| formula | symmetry | system | method | remark | result |
|---|---|---|---|---|---|
| Gd2O7Si2 | C2/m | +0.75% biaxial strain in the (100) plane | MACE-MPA-0 (machine-learned potential) | without LO-TO splitting | highest-frequency Γ mode without LO–TO splitting 1021 cm-1 |
| BiGaS6Sb2 | R3m | - | HSE06+D3(BJ) | - | heat of formation -0.44 eV/atom |
| Al3As2P | I4/mmm | - | r2SCAN | - | volume 17.5 Å^3/atom |
| Mn4Co4BiSb3 | P-43m | - | PBEsol | - | N(E) within ~0.4 eV of EF 0.675 states/eV per atom; spin polarization near EF 69.10 %; arithmetic mean of the Voigt and Reuss shear moduli 57.78 GPa; polycrystalline Young's modulus (Hill) 151.4 GPa; elastic stiffness constant C11 214.4 GPa; elastic stiffness constant C12 92.44 GPa |